[optB88-vdW//rev-vdW-DF2] the reaction RuH(PF3)2* → Ru(PF3)2* + H* on Ru(0001) (remark: the same calculation in rev-vdW-DF2 missed its lab check; a bond is so stretched that an adsorbate may be little more than its pieces; a ligand is bound by another atom than usual): transition-state energy relative to the adsorbed reactant = 0.28 eV
[rev-vdW-DF2] CH2CH(CH2)O(a) → CH2CHCH2(a) + O(a) on the Mo(321) facet (remark: this method missed its lab check): transition-state energy relative to the adsorbed reactant = 0.19 eV
[RPBE//rev-vdW-DF2] reaction (MeCp)* → cyclo[C(CH2)CHCHCHCH]* + H* on Ir(111): transition-state energy relative to the adsorbed reactant = 0.66 eV
[optB88-vdW//rev-vdW-DF2] the reaction CHC(O)O* → CO2* + CH* on Rh(211) (remark: the same calculation in rev-vdW-DF2 missed its lab check): transition-state energy relative to the adsorbed reactant = 0.79 eV
[rev-vdW-DF2] the reaction CNH2* → NH2* + C* on Si-terminated C49-TiSi2(021) (axes a < c < b) (remark: this method missed its lab check): transition-state energy relative to the adsorbed reactant = 0.47 eV
[r2SCAN+rVV10//rev-vdW-DF2] splitting of adsorbed C2H2 into adsorbed CHC and one hydrogen adatom on the silicon-terminated (10-11) plane of hexagonal MoSi2 (remark: the same calculation in rev-vdW-DF2 missed its lab check): transition-state energy relative to the adsorbed reactant = 1.45 eV, TS energy vs. gas-phase reactant = -1.54 eV